Computed values

With SevenNet-l3i5 (machine-learned potential), we obtain for SnPb₃Te₄ (space group Pm3̄m, #221) (remark: doubtful: the cell and its end members may not have kept one structure) an energy of mixing from SnTe and PbTe in the Fm-3m structure of 2.285 meV/atom.